Calculated properties

germanium dangling bond with three oxygen neighbors close to the interface of nitrided GeO2 with Ge(001), 5.1 Å into the amorphous GeO2 from interface 1, total charge 0, reaction: Ge• + HCl → Ge-Cl + H / LC-ωPBE (remark: one path at one site in one model; the released atom ends up bonded, not free; not checked against measurements) / relative energy of the initial state (zero: separated neutral dangling bond and HCl gas molecule): 0.47 eV / apparent reaction barrier measured from the isolated neutral dangling bond and gaseous HCl: 1.49 eV / ΔE_FS vs. DB⁰ + HCl(g): 0.05 eV